GGA-PBEsol run on α-cristobalite SiO2(101) surface with 4.9 single silanol groups per nm², band of the O-H stretch of OH bonded to Hf and Si (one mode per cell) at the reacting site before the step O-HfCl2(OH)* + H2O → O-HfCl(OH)2* + HCl (earlier: HfCl4 binds at O-H and loses Cl as HCl, then H2O replaces the grafted group's Cl with OH, releasing HCl), 1.6 nm² per periodic cell (remark: not checked against measurements) finished: infrared intensity (per cell, field normal to the surface) = 9.0 km/mol